DFT results

Calculations on GaCu₄P₁₀ [R3m] with r²SCAN yield a bulk modulus B_0 of 87 GPa. Calculations on AgCaF₄ [I4/mcm] with r²SCAN yield a bulk modulus B_0 of 81 GPa. Calculations on gold diantimonide [Pa3̄] with r²SCAN yield a bulk modulus B_0 of 81 GPa. With r2SCAN+U, we obtain for Ni₃MgY₈F₃₂ [C2/m] a bulk modulus B_0 of 97 GPa. With r2SCAN+rVV10, we obtain for HfTi2N2 [Immm] a bulk modulus B_0 of 217 GPa. With r²SCAN, we obtain for Dy₅S₄ [R3̄m] a bulk modulus B_0 of 88 GPa. Calculations on SrAs2P [C2/m] with r2SCAN+rVV10 yield a bulk modulus B_0 of 49 GPa. With r²SCAN, we obtain for Sr2ZnSn3 [P63/mmc] a bulk modulus B_0 of 41 GPa. Calculations on Y2Ni12Si7 [P-6] with r²SCAN yield a bulk modulus B_0 of 178 GPa. With GGA-PBEsol, we obtain for TaZr₂C₃ [I4/mmm] a bulk modulus B_0 of 269 GPa. With r2SCAN+rVV10, we obtain for In₈Ag₃Sr₃ [Immm] a bulk modulus B_0 of 53 GPa. With r²SCAN, we obtain for GaPd₂Ca₂ [Fdd2] a bulk modulus B_0 of 62 GPa. With r²SCAN, we obtain for Li₁₂K₃CsSi₄O₁₆ [I4/m] a bulk modulus B_0 of 69 GPa. Calculations on Sn₆Co₄Sm [I4̄2m] with r2SCAN+rVV10 yield a bulk modulus B_0 of 115 GPa. With r²SCAN, we obtain for tricopper silicide [P6₃/mmc] a bulk modulus B_0 of 165 GPa. With r²SCAN, we obtain for NiTi₃Si₃ [C2/m] a bulk modulus B_0 of 165 GPa. With r²SCAN, we obtain for Sr5V3O13 [P63/m] a bulk modulus B_0 of 74 GPa. Calculations on OsZr₈Hf₇O₃₂ [P1] with r²SCAN yield a bulk modulus B_0 of 196 GPa. Calculations on PtSrGe₃ [I4mm] with r²SCAN yield a bulk modulus B_0 of 89 GPa. With r2SCAN+U, we obtain for MoK₂F₅ [C2/c] a bulk modulus B_0 of 34 GPa. Calculations on La₃N₂ [P3̄m1] with r2SCAN+D4 yield a bulk modulus B_0 of 61 GPa. Calculations on sodium hexafluoroarsenate [Fm3̄m] with r2SCAN+rVV10 yield a bulk modulus B_0 of 29 GPa. Calculations on Sn₇Fe₈La₈Ca₈GeO₄₈ [P1] with r2SCAN+U yield a bulk modulus B_0 of 172 GPa. With r²SCAN, we obtain for Ag2MgSiS4 [I-42m] a bulk modulus B_0 of 64 GPa.